Co₆Sn₃Ti₂Zr [Immm]
functional: r²SCAN+rVV10
remark: doubtful: it includes the strain energy of another functional's geometry
mixing enthalpy with respect to Fm3̄m ZrCo₂Sn and Fm3̄m TiCo₂Sn: 10.13 meV atom⁻¹